DFT results

Sn2SSe [Cm] by DFT (PBE) (remark: doubtful: it includes the strain energy of another functional's geometry) → formation enthalpy -0.44 eV/atom
SrPbP [P-6m2] by DFT (PBEsol) → formation enthalpy -0.50 eV/atom
VPtTe4 [P2/m] by PBE+D3(BJ) → formation enthalpy -0.27 eV/atom
rock salt GeSe by DFT-LDA (remark: doubtful: it includes the strain energy of another functional's geometry) → formation enthalpy -0.23 eV/atom; vs observed: GeSe (Pnma): formation enthalpy -50.3 kJ/mol (298.15 K, fluorine combustion calorimetry)